* MgSn₂B₂O₈ [P1̄], (2 1 1) slab: r2SCAN+rVV10 surface energy γ 0.91 J/m²
* Ti2GeO6 [Ibam], (011) surface: DFT-r2SCAN surface energy γ 0.64 J/m²
* CaSnSe₂ [P4/mmm], (2 1 0) slab: r2SCAN+rVV10 surface energy γ 0.55 J/m²
* MgZr5N6 [C2/m], (131) surface: DFT-r2SCAN surface energy γ 1.54 J/m²
* CaZnBi₂ [I4/mmm], (1 0 1) slab: DFT-r2SCAN surface energy γ 0.42 J/m²
* TiTaSbO₆ [P1̄], (0 0 1) slab, alternative termination: DFT-r2SCAN (remark: may be polar) surface energy γ 1.57 J/m²
* Sc₂Ti₂N₃ [C2/m], (2 0 1) slab: DFT-r2SCAN surface energy γ 1.64 J/m²
* TiPt₇ [I4/mmm], (1 1 2) slab: DFT-r2SCAN surface energy γ 2.04 J/m²
* YbAu3 [Pmmn], (021) surface: r2SCAN+rVV10 surface energy γ 1.16 J/m²
* RaTaSe₃ [P6₃/mmc], (112̄0) slab: r2SCAN+rVV10 surface energy γ 0.48 J/m²
* Tm₃HfN₄ [Cmmm], (2 0 1) slab: DFT-r2SCAN surface energy γ 1.38 J/m²
* Ba₃(BO₃)As [P6₃/mmc], (101̄2) slab: DFT-r2SCAN (remark: may be polar) surface energy γ 1.10 J/m²
* Ag₂MgO₄ [I4₁/amd], (0 0 1) slab: r2SCAN+U+rVV10 (remark: may be polar) surface energy γ 0.95 J/m²
* K₂Te₃ (potassium tritelluride) [Pnma], (2 0 1) slab: r2SCAN+rVV10 surface energy γ 0.26 J/m²
* Cu2ZnIn2S5 [Cm], (010) surface: r2SCAN+rVV10 surface energy γ 0.70 J/m²
* Bi₃SbTe₆ [R3m], (112̄0) slab: r2SCAN+rVV10 surface energy γ 0.56 J/m²